Formula; Symmetry; Method; Calculated minimum direct energy gap [eV]
SrTaSbO6; P-6c2; HSE06; 4.83
BaI2; Pnma; HSE06; 4.80
TlInTe2; I-4m2; HSE06; 1.40
SrHf(BO3)2; P21/m; HSE06; 5.87
Rb2LiLaBr6; Fm-3m; HSE06; 5.33
K2NaP; P63/mmc; HSE06; 1.03
Al3B2P5O20; P21; HSE06; 7.88
Pb2Y2O7; Fd-3m; r2SCAN; 1.52